| crystal | space group | method | remark | ΔH_mix relative to K3Na3Bi2 (P3m1) and K3Na3Sb2 (P3m1) [meV per atom] |
|---|---|---|---|---|
| Bi3K6Na6Sb | Cm | WC | doubtful: it includes the strain energy of another functional's geometry | 1.354 |
| BiK6Na6Sb3 | Cm | WC | doubtful: it includes the strain energy of another functional's geometry | -0.170 |